Ba₂InSn(001) (P2₁/m), terminated by Ba over In
functional: r²SCAN
displacement of surface barium atoms away from the middle of the slab: -0.25 Å